{"formula": "HfTaN3", "sg": "R3c", "xc": "HSE06", "calculated energy gap [eV]": 2.8}